Computed values

When InGa3As2Sb2 (space group R3m) (+3% biaxial strain in the (11-20) plane, other dimensions held) is calculated with r²SCAN, the lowest zone-center optical phonon frequency (negative if imaginary) is 35.60 cm^-1.